DFT results

Q: What does LDA+U give for the (010) surface of K2VCl3F (space group Immm) (7.3 Å film) (remark: not the ground state)?
A: The electron affinity is 2.00 eV.

Q: What does r²SCAN give for an isolated sheet of Sn2HfSe6 (space group R-3) (1 layer)?
A: The electron affinity is 5.68 eV.

Task: estimate the HSE06 result for SnHgCa2(110) surface (space group Fm-3m) (16.0 Å film).
Answer: electron affinity 3.16 eV

Q: What does AM05 give for a Lu-on-Sc substitution in a sheet of ScI3 (1 in 8)?
A: The electron affinity is 3.85 eV.

Q: What does N12 give for GaB2P3(100) surface (space group Imm2) (5.1 Å film)?
A: The electron affinity is 5.37 eV.

Q: What does r²SCAN give for GaBi3O6(001) surface (space group P21/c) (8.1 Å film)?
A: The electron affinity is 2.44 eV.

Task: estimate the PBEsol result for In5N2AsSb2(010) surface (space group Cm) (8.0 Å film).
Answer: electron affinity 4.35 eV

Task: estimate the r²SCAN result for ordered In0.25Ga0.75N(100) surface (space group I-42m) (6.9 Å film).
Answer: electron affinity 4.80 eV

Q: What does HSE06 give for NiCsBr3(11-20) surface (space group P63/mmc) (7.4 Å film)?
A: The electron affinity is 3.11 eV.

Q: What does r²SCAN give for beta-cristobalite-type GeO2(110) surface (space group I-42d) (5.4 Å film)?
A: The electron affinity is 5.41 eV.

Q: What does r2SCAN+rVV10 give for 2H-NiBaO3(11-20) surface (11.2 Å film)?
A: The electron affinity is 4.02 eV.

Task: estimate the MVS result for a (001) film of RbNaMgO2 (about 9 Å thick (on the ordered crystal's own axes), with Tl for the outermost Rb).
Answer: electron affinity 1.74 eV

Task: estimate the LDA result for a (10-10) film of GaF3 (about 7 Å thick).
Answer: electron affinity 5.86 eV

Q: What does r2SCAN+D3(BJ)-ATM give for K2HOBr(010) surface (space group P21/m) (4.2 Å film)?
A: The electron affinity is 1.19 eV.

Q: What does rVV10 give for an isolated sheet of BaSe2O5 (space group C2/c) (2 layers)?
A: The electron affinity is 3.40 eV.

Q: What does HSEsol give for a sheet of AcFBrI (space group R3m) (1 layer) (remark: doubtful)?
A: The electron affinity is 2.80 eV.

Q: What does PBEsol give for ordered Si0.5Ge0.25Sn0.25(100) surface (space group Ama2) (10.0 Å film, hydrogen-capped)?
A: The electron affinity is 3.77 eV.

Task: estimate the optB86b-vdW result for BiAgF4(101) surface (space group P4/mmm) (13.0 Å film).
Answer: electron affinity 4.37 eV

Q: What does LDA give for ordered In0.6Ga0.4As0.6Sb0.4(010) surface (space group Imm2) (8.7 Å film)?
A: The electron affinity is 4.27 eV.

Task: estimate the HSE06 result for Sr2TeBr2(11-20) surface (space group P-3m1) (7.1 Å film).
Answer: electron affinity 1.98 eV

Task: estimate the LDA result for an isolated sheet of GeP (space group P-3m1) (1 layer).
Answer: electron affinity 4.73 eV

Task: estimate the LDA result for SnKBr3(100) surface (space group Cmcm) (8.6 Å film).
Answer: electron affinity 3.19 eV

Task: estimate the r²SCAN result for Ag2SiSeTe2(010) surface (space group Cmc21) (7.4 Å film).
Answer: electron affinity 4.07 eV

Task: estimate the mBEEF result for a sheet of HgGaTeI (space group P3m1) (3 layers) (remark: doubtful).
Answer: electron affinity 4.02 eV